According to r2SCAN, the (201) surface plane of RhSbS [P2$_{1}$3, No. 198] has a surface formation energy of 1.34 J/m^2.
At the r2SCAN level, the (010) surface plane of Mn$_{5}$Co$_{6}$Ga [Cmmm, No. 65] shows a surface formation energy of 2.18 J/m^2.
According to r2SCAN, the (103) surface of Sc3HfSi8 [Pmm2] has a surface formation energy of 1.45 J/m^2.
At the r2SCAN level, the (110) surface of HgZn3Te4 [Pmn21] shows a surface formation energy of 0.22 J/m^2.
At the r²SCAN+rVV10 level, the (0001) surface plane of Ge$_{2}$Se$_{3}$ [R$\bar{3}$m, No. 166] shows a surface formation energy of 0.18 J/m^2.
According to r2SCAN, the (211) surface of Sr2ZnN2 [I4/mmm] has a surface formation energy of 0.76 J/m^2.
At the PBEsol level, the (001) surface of La2InN [Cmcm] shows a surface formation energy of 0.80 J/m^2.
According to r²SCAN+rVV10, the (0001) surface plane of K$_{4}$BeP$_{2}$ [R$\bar{3}$m, No. 166] has a surface formation energy of 0.25 J/m^2.